First-principles data

## Mg<sub>2</sub>Sn<sub>2</sub>P<sub>3</sub>As (space group C2)
LDA results
formation energy per atom: -0.27 eV atom⁻¹

## K<sub>2</sub>NaAsBr<sub>2</sub>Cl<sub>4</sub> (space group I4/mmm)
MS-B86bl results
formation energy per atom: -1.31 eV atom⁻¹

## CaB2TiO6 (space group R-3c)
MACE-MPA-0 (machine-learned potential) results
formation energy per atom: -2.96 eV atom⁻¹

## Cu<sub>2</sub>O<sub>3</sub> (space group Fdd2)
WC results
formation energy per atom: -0.51 eV atom⁻¹

## NiSi<sub>2</sub> (space group Pnnm)
PBEsol results
formation energy per atom: -0.31 eV atom⁻¹
measured: NiSi2 (Fm-3m): formation enthalpy = -87 kJ/mol, or -0.3 eV/atom

## TiRh2Zn (space group P4/mmm)
PET-MAD-S 1.6 (machine-learned potential) results
formation energy per atom: -0.83 eV atom⁻¹

## CsLiSnCl<sub>6</sub> (space group P312)
rev-vdW-DF2 results
formation energy per atom: -1.54 eV atom⁻¹

## LiClF<sub>6</sub> (space group R-3)
PET-MAD-S 1.6 (machine-learned potential) results
remark: doubtful: it relaxed to a cell whose proportions differ from the given one's by over 8%
formation energy per atom: -1.15 eV atom⁻¹